1. monoclinic Ba(SCN)2 in #15: r2SCAN root-mean-square displacement of Ba along one axis at 0 K 0.044 angstrom, root-mean-square displacement of C along one axis at 0 K 0.071 angstrom, root-mean-square displacement of N along one axis at 0 K 0.080 angstrom, root-mean-square displacement of S along one axis at 0 K 0.079 angstrom
2. monoclinic Ga2AlCrS6 in #15: r2SCAN root-mean-square displacement of Ga along one axis at 0 K 0.042 angstrom, root-mean-square displacement of Al along one axis at 0 K 0.053 angstrom, root-mean-square displacement of Cr along one axis at 0 K 0.041 angstrom, root-mean-square displacement of S along one axis at 0 K 0.051 angstrom
3. MgGa2SiN4 in I-42m: r2SCAN root-mean-square displacement of Mg along one axis at 0 K 0.048 angstrom, root-mean-square displacement of Ga along one axis at 0 K 0.035 angstrom, root-mean-square displacement of Si along one axis at 0 K 0.038 angstrom, root-mean-square displacement of N along one axis at 0 K 0.048 angstrom
4. monoclinic ordered ZrSe0.5S1.5 in #12: r2SCAN+rVV10 root-mean-square displacement of Zr along one axis at 0 K 0.042 angstrom, root-mean-square displacement of Se along one axis at 0 K 0.042 angstrom, root-mean-square displacement of S along one axis at 0 K 0.050 angstrom
5. tetragonal Ba3FeSbO7 in #107: r2SCAN+U root-mean-square displacement of Ba along one axis at 0 K 0.035 angstrom, root-mean-square displacement of Fe along one axis at 0 K 0.040 angstrom, root-mean-square displacement of Sb along one axis at 0 K 0.028 angstrom, root-mean-square displacement of O along one axis at 0 K 0.060 angstrom
6. tetragonal Zn2GeTe4 in #121: r2SCAN+rVV10 root-mean-square displacement of Zn along one axis at 0 K 0.050 angstrom, root-mean-square displacement of Ge along one axis at 0 K 0.044 angstrom, root-mean-square displacement of Te along one axis at 0 K 0.041 angstrom
7. tetragonal ScSnTaO6 in #102: r2SCAN root-mean-square displacement of Sc along one axis at 0 K 0.041 angstrom, root-mean-square displacement of Sn along one axis at 0 K 0.030 angstrom, root-mean-square displacement of Ta along one axis at 0 K 0.027 angstrom, root-mean-square displacement of O along one axis at 0 K 0.054 angstrom
8. monoclinic Cu2F5 in #15: r2SCAN root-mean-square displacement of Cu along one axis at 0 K 0.039 angstrom, root-mean-square displacement of F along one axis at 0 K 0.062 angstrom
9. orthorhombic Zr3NiO in #63: r2SCAN root-mean-square displacement of Zr along one axis at 0 K 0.036 angstrom, root-mean-square displacement of Ni along one axis at 0 K 0.047 angstrom, root-mean-square displacement of O along one axis at 0 K 0.054 angstrom
10. monoclinic C6H6CuN2O4 in #15: r2SCAN+rVV10 root-mean-square displacement of Cu along one axis at 0 K 0.046 angstrom, root-mean-square displacement of C along one axis at 0 K 0.067 angstrom, root-mean-square displacement of O along one axis at 0 K 0.073 angstrom, root-mean-square displacement of N along one axis at 0 K 0.062 angstrom, root-mean-square displacement of H along one axis at 0 K 0.145 angstrom
11. tetragonal Ba3In2O5Se in #123: r2SCAN root-mean-square displacement of Ba along one axis at 0 K 0.040 angstrom, root-mean-square displacement of In along one axis at 0 K 0.033 angstrom, root-mean-square displacement of O along one axis at 0 K 0.070 angstrom, root-mean-square displacement of Se along one axis at 0 K 0.050 angstrom
12. orthorhombic TlCdBr3 in #62: r2SCAN+rVV10 root-mean-square displacement of Tl along one axis at 0 K 0.049 angstrom, root-mean-square displacement of Cd along one axis at 0 K 0.047 angstrom, root-mean-square displacement of Br along one axis at 0 K 0.052 angstrom
13. triclinic MgMn2(PO4)2 in #2: r2SCAN+U root-mean-square displacement of Mg along one axis at 0 K 0.057 angstrom, root-mean-square displacement of Mn along one axis at 0 K 0.045 angstrom, root-mean-square displacement of P along one axis at 0 K 0.041 angstrom, root-mean-square displacement of O along one axis at 0 K 0.057 angstrom
14. tetragonal LiMnAs in #129: r2SCAN root-mean-square displacement of Li along one axis at 0 K 0.092 angstrom, root-mean-square displacement of Mn along one axis at 0 K 0.047 angstrom, root-mean-square displacement of As along one axis at 0 K 0.042 angstrom
15. monoclinic CuMg(SeO4)2 in #14: r2SCAN root-mean-square displacement of Cu along one axis at 0 K 0.045 angstrom, root-mean-square displacement of Mg along one axis at 0 K 0.052 angstrom, root-mean-square displacement of Se along one axis at 0 K 0.036 angstrom, root-mean-square displacement of O along one axis at 0 K 0.061 angstrom
16. guanajuatite (Bi2Se3): r2SCAN+rVV10 root-mean-square displacement of Bi along one axis at 0 K 0.039 angstrom, root-mean-square displacement of Se along one axis at 0 K 0.045 angstrom